{"compound": "scandium- and antimony-doped TiO2 anatase (1 Sc and 1 Sb in place of titanium in 8 formula units)", "system": "lowest-energy ordering found, mechanically free, monoclinic Cm, ideal anatase axes chosen so that a ≤ b", "method": "PBEsol on r2SCAN+rVV10 geometries", "remark": "not checked against measurements", "mean Born effective charge of Sb along a [e]": 5.64, "mean Born effective charge of Sb along b [e]": 5.92, "mean Born effective charge of Sb along c [e]": 5.31, "mean Born effective charge of O along a [e]": -2.96, "mean Born effective charge of O along b [e]": -2.92, "mean Born effective charge of O along c [e]": -2.61}